Calculated properties

NiAuSn6(11-20) [R-3, no. 148] (film thickness 12.7 Å) was studied in r²SCAN+rVV10, where its N(E) within ~0.2 eV of EF equals 0.447 states/eV per atom.